Simulation summary

## TiNbSi₄ in P2₁/m, #11
LDA results
electronic DOS in a window of about ±0.4 eV centered on the Fermi energy: 0.437 states/eV per atom

## Ta₂VNb₃C₆ in C2/m, #12, +0.75% biaxial strain in the (100) plane
r2SCAN results
electronic DOS in a window of about ±0.4 eV centered on the Fermi energy: 0.379 states/eV per atom
strain energy: 2.809 meV per atom
average of the two in-plane principal stresses (tension taken as positive): 5.582 GPa

## klockmannite CuSe in P6₃/mmc, #194, at 10 GPa
PBE+D2 results
electronic DOS in a window of about ±0.4 eV centered on the Fermi energy: 0.288 states/eV per atom

## Pt₄S₃Se₃Te₂ in Pm, #6, +3% uniaxial strain along [100]
PBE+D3(BJ) results
remark: doubtful
electronic DOS in a window of about ±0.4 eV centered on the Fermi energy: 0.252 states/eV per atom

## orthorhombic TiNiSi in Pnma, #62
rev-vdW-DF2 results
electronic DOS in a window of about ±0.4 eV centered on the Fermi energy: 0.534 states/eV per atom

## W₆CdSiSe₆ in P-6, #174
LDA results
electronic DOS in a window of about ±0.4 eV centered on the Fermi energy: 0.342 states/eV per atom

## AgAuTe in Fddd, #70
PBEsol results
electronic DOS in a window of about ±0.4 eV centered on the Fermi energy: 0.101 states/eV per atom

## AgF2, sheet
BLYP results
electronic DOS in a window of about ±0.4 eV centered on the Fermi energy: 0.695 states/eV per atom

## Ti₂Te₃ in P-31c, #163, on the lattice of Cr2Te3
PBEsol results
electronic DOS in a window of about ±0.4 eV centered on the Fermi energy: 0.697 states/eV per atom

## HfVSe₄ in P2₁/c, #14
r2SCAN results
electronic DOS in a window of about ±0.4 eV centered on the Fermi energy: 0.401 states/eV per atom
spin polarization near the Fermi level: 73.76 %
largest local spin magnetic moment μ_spin: 1.525 μB

## IrPt₇Ge₂Si₆ in Pm, #6, on the lattice of IrNi7Ge2Si6
PBE results
electronic DOS in a window of about ±0.4 eV centered on the Fermi energy: 0.203 states/eV per atom

## MoGa2 in P63/mmc
PW91 results
electronic DOS in a window of about ±0.4 eV centered on the Fermi energy: 0.697 states/eV per atom

## WMo₇N₈ in Cm, #8, at 3 GPa
RPBE results
electronic DOS in a window of about ±0.4 eV centered on the Fermi energy: 0.402 states/eV per atom

## VSn₃S₇Se in P3m1, #156, -2% biaxial strain in the (0001) plane
LDA results
electronic DOS in a window of about ±0.4 eV centered on the Fermi energy: 0.279 states/eV per atom
spin polarization near the Fermi level: 65.95 %
largest local spin magnetic moment μ_spin: 1.387 μB

## Sb4O5S5 in P-1
PBE results
electronic DOS in a window of about ±0.4 eV centered on the Fermi energy: 0.301 states/eV per atom

## W₃VS₇Se in P3m1, #156, -1.2% biaxial strain in the (0001) plane
LDA results
electronic DOS in a window of about ±0.4 eV centered on the Fermi energy: 0.218 states/eV per atom
largest local spin magnetic moment μ_spin: 0.000 μB